{"compound": "HfTeS4", "space_group": "C2/m", "method": "LDA", "average volume per atom [Å^3/atom]": 22.1}
{"compound": "CdAg2SiS2Se2", "space_group": "Fmm2", "method": "LDA", "average volume per atom [Å^3/atom]": 22.8}
{"compound": "CdMg4O5", "space_group": "C2/m", "method": "r2SCAN", "average volume per atom [Å^3/atom]": 10.1}
{"compound": "AlCu2Pt2", "space_group": "I4/mmm", "method": "PBEsol", "average volume per atom [Å^3/atom]": 13.2}